Simulation summary

[GGA-PBEsol] rhombohedral Mg3Ni2In2 [R-3m]: lowest zone-center optical phonon frequency (negative if imaginary) = 77.80 cm^-1
[SCAN+rVV10] monoclinic HfS2Br2 [C2/m], isolated sheet, 1 layer: E_f = -1.40 eV/atom
[HSE] Ba2SrS3, thin (100)-oriented layer, about 11 Å thick ({110} on the underlying cubic axes), with Ca for the outermost Ba: calculated smallest direct gap = 2.613 eV
[GGA-PBEsol] monoclinic Mg2CdTe3 [Cc], I substitutional on Te (site 1 of 3), 1 in 18 (remark: doubtful): energy of substitution = 0.87 eV